When valence-band holes in Ag₂HgSiS₄ (I-42m, No. 121) is calculated with HSE06 + SOC, the thermopower S with 1e+18 carriers/cm³ at room temperature is 589 uV/K, the thermopower S with 1e+19 carriers/cm³ at room temperature is 390 uV/K, the thermopower S with 1e+20 carriers/cm³ at room temperature is 193 uV/K and the thermopower S with 1e+21 carriers/cm³ at room temperature is 61 uV/K.
When LaBiO₂Te (I4mm, No. 107) is calculated with HSE06 + SOC, the intrinsic Seebeck coefficient at 600 K is -275 uV/K and the intrinsic Seebeck coefficient at 900 K is -106 uV/K.
We ran r2SCAN + SOC on holes in La2ScTaO7 (Imma) and found that its peak thermoelectric power factor per relaxation time at room temperature is 12 ×10¹⁰ W/(m K² s), its peak thermoelectric power factor per relaxation time at 600 K is 21 ×10¹⁰ W/(m K² s) and its peak thermoelectric power factor per relaxation time at 900 K is 24 ×10¹⁰ W/(m K² s).
We ran DFT (r2SCAN) on Fe₉Co₇ (Pm-3m, No. 221) and found that its mean on-site force constant Φ_ii of Fe is 197 N/m and its mean on-site force constant Φ_ii of Co is 196 N/m.
When electrons in HfSnSi2O7 (C2) is calculated with HSE06 + SOC, the thermopower S with 1e+18 carriers/cm³ at room temperature is -533 uV/K, the thermopower S with 1e+19 carriers/cm³ at room temperature is -336 uV/K, the thermopower S with 1e+20 carriers/cm³ at room temperature is -154 uV/K and the thermopower S with 1e+21 carriers/cm³ at room temperature is -43 uV/K.
When PdGa₅ (I4/mcm, No. 140) is calculated with DFT (r2SCAN), the resistivity ρ at 300 K is 22 uOhm cm.
When valence-band holes in Ba₂ZnTeO₆ (R-3m, No. 166) is calculated with r2SCAN + SOC, the thermopower S with 1e+18 carriers/cm³ at 600 K is 778 uV/K, the thermopower S with 1e+19 carriers/cm³ at 600 K is 579 uV/K, the thermopower S with 1e+20 carriers/cm³ at 600 K is 381 uV/K and the thermopower S with 1e+21 carriers/cm³ at 600 K is 182 uV/K.
We ran r2SCAN+U on ZnVSiO₅ (P-1, No. 2) and found that its phonon cutoff frequency is 1061 1/cm, its maximum ω_LO(Γ) is 1036 1/cm, its phonon band centre is 439 1/cm, its Debye temperature from the first moment of the phonon density of states is 842 K, its widest phononic band gap is 100 1/cm and its zero-point energy is 81.7 meV per atom.